{"compound": "YInB2N4", "space_group": "Cm", "system": "at 5 GPa", "method": "HSE06@PBE", "calculated minimum direct band gap [eV]": 1.895}
{"compound": "ZrSi2N4", "space_group": "Pm", "method": "r²SCAN", "calculated minimum direct band gap [eV]": 2.666}